{"formula": "Ca2MgO3", "sg": "P-3m1", "xc": "PBEsol", "computed band gap E_g [eV]": 4.0}
{"formula": "monoclinic Mg2CoZn2Cu", "sg": "C2/m", "xc": "HISS", "average DOS within approximately ±0.4 eV of the Fermi level [states/eV per atom]": 0.310, "modulus of rigidity (Hill average) [GPa]": 47.42, "VRH Young's modulus [GPa]": 122.0, "highest zone-center phonon frequency of the computed cell [1/cm]": 310.1, "energy of mixing ΔE_mix (reference states: Mg2CoZn3 and Mg2CoCu3, both in space group R-3m) [meV atom⁻¹]": -40.71, "Poisson's ratio from the Hill-averaged bulk and shear moduli": 0.286}
{"formula": "tetragonal VMoTaO6", "sg": "P42nm", "xc": "HSE06", "remark": "not the ground state; doubtful", "computed band gap E_g [eV]": 1.0}
{"formula": "rhombohedral La2RhAu", "sg": "R3m", "xc": "PBEsol", "elastic constant C13 [GPa]": 58.05, "elastic constant C33 [GPa]": 100.1, "elastic constant C44 [GPa]": 29.69, "Drude plasma energy ħω_p averaged over directions [eV]": 2.606, "basal-plane Drude plasma energy ħω_p [eV]": 2.693, "c-axis unscreened plasma energy [eV]": 2.422}